r2SCAN+rVV10 predicts that HCl on unpassivated, bare Nb(110) (associative (non-dissociative) adsorption at 0.81 nm⁻²) (remark: at best metastable, as a reacted form is lower in r2SCAN+rVV10) has a shortest bond from adsorbate Cl to surface Nb of 2.75 Å and a maximum change in Cl–H bond length upon adsorption of 0.017 Å.